DFT results

| crystal | space group | system | theory | formation energy with Fermi level at valence band top (charge +1) [eV] | formation energy with Fermi level at valence band top (charge 0) [eV] | formation energy with Fermi level at valence band top (charge -1) [eV] |
|---|---|---|---|---|---|---|
| C$_{17}$H$_{15}$N$_3$O$_4$S | P$\bar{1}$ | F$_{\mathrm{O}}$ center, Wyckoff position 2i (0.48, 0.56, 0.74), chemical potentials set by the decomposition products | r2SCAN+rVV10 with HSE06 band edges | 1.05 | 1.50 | 3.96 |